Task: estimate the r2SCAN+rVV10 result for HfO2:Si (6.25 cat%) in the monoclinic P21/c phase (coherent with the (111) plane of the polar phase at +1% biaxial strain, in its own most stable orientation, one SQS supercell (Hf30Si2O64)) (remark: the monoclinic phase is strongly distorted).
Answer: average Born effective charge of Si 3.84 e, average Born effective charge of Hf 5.19 e and average Born effective charge of O -2.55 e

Task: estimate the r2SCAN+rVV10 result for ZrO2:Si (6.25 cat%) in the monoclinic P21/c phase (coherent with the (001) plane of the polar phase at 0% biaxial strain, in its own most stable orientation, one SQS supercell (Zr30Si2O64)).
Answer: average Born effective charge of Si 3.82 e, average Born effective charge of Zr 5.28 e and average Born effective charge of O -2.60 e

Q: What does r2SCAN+rVV10 give for P21/c-phase Hf0.5Zr0.5O2 doped with silicon (3.12% of cations) and containing uncompensated oxygen vacancies (3.12% of oxygen sites) (fully relaxed Zr16Hf15SiO62 supercell, one special quasi-random structure)?
A: The average Born effective charge of Si is 3.22 e, the average Born effective charge of Hf is 5.32 e, the average Born effective charge of Zr is 5.10 e and the average Born effective charge of O is -2.65 e.

Task: estimate the r2SCAN+rVV10 result for tetragonal (P42/nmc) HfO2 with Si on 6.25% of the cation sites and Ce on 6.25% of the cation sites (stress-free, one quasi-random Hf28Si2Ce2O64 cell) (remark: the tetragonal cell is distorted, and is tetragonal only on average; the cell is held, and may deform if free).
Answer: average Born effective charge of Si 3.88 e, average Born effective charge of Hf 5.26 e, average Born effective charge of Ce 5.41 e and average Born effective charge of O -2.59 e

Task: estimate the r2SCAN+rVV10 result for P21/c-phase Hf0.5Zr0.5O2 doped with silicon (6.25% of cations) and containing uncompensated oxygen vacancies (1.56% of oxygen sites) (fully relaxed Hf15Zr15Si2O63 supercell, one special quasi-random structure).
Answer: average Born effective charge of Si 3.55 e, average Born effective charge of Hf 5.15 e, average Born effective charge of Zr 5.24 e and average Born effective charge of O -2.59 e